compound; symmetry; functional; remark; enthalpy of formation [eV per atom]
Pd12TeSeS2; Imm2; MACE-MPA-0 (machine-learned potential); doubtful: it relaxed to a cell whose proportions differ from the given one's by over 8%; -0.16